[PET-OMAD-S (machine-learned potential)] Ag3Au (Pmm2): incompressibility = 127 GPa
[r²SCAN] Ga4Mn3PdY2 (P-4m2): incompressibility = 87 GPa
[N12] LiPtVZn (F-43m): incompressibility = 149 GPa
[PET-OMat-S (machine-learned potential)] HgMg2Se2Te (Cm): incompressibility = 40 GPa
[GGA-PBEsol] CrRh6Ru (P4/mmm): incompressibility = 284 GPa
[rev-vdW-DF2] AlS2 (P-1), on the lattice of GaS2: incompressibility = 23 GPa
[r²SCAN] Sc3Pt2Ag (P4/mmm): incompressibility = 121 GPa
[r²SCAN] CsRhS2 (R3m): incompressibility = 69 GPa
[SevenNet-l3i5 (machine-learned potential)] Na2NbS4V (P-6m2): incompressibility = 60 GPa
[GGA-PBEsol] BiCl6Ga (R-3): incompressibility = 27 GPa
[PET-MAD-S 1.6 (machine-learned potential)] Ag2Ga2La (I4/mmm): incompressibility = 82 GPa
[HSE12] SrPdPb3 (I4mm): incompressibility = 52 GPa
[PET-OMat-S (machine-learned potential)] Au5Os2Si (Pbam): incompressibility = 171 GPa
[GGA-PBEsol] IrSn4 (P3121): incompressibility = 92 GPa
[MACE-MPA-0 (machine-learned potential)] In2Rh (I4/mcm): incompressibility = 72 GPa
[PET-OMat-S (machine-learned potential)] AuIn4Y5 (P4/mmm): incompressibility = 60 GPa